Computed values

Within HISS, AuNi3 [Pm-3m] is found to have a lowest Γ-point phonon frequency excluding acoustic modes (imaginary reported as negative) of 153.7 cm-1.
TiZrWN3 [P-6] was studied in DFT-PBEsol, where its lowest Γ-point phonon frequency excluding acoustic modes (imaginary reported as negative) equals 209.6 cm-1, its phonon-limited in-plane resistivity ρ_ab at 300 K equals 31.34 uOhm cm, its 300 K lattice-scattering resistivity along c equals 44.39 uOhm cm, its EPC constant λ equals 0.368 and its mean free path of electrons at 300 K equals 4.782 nm.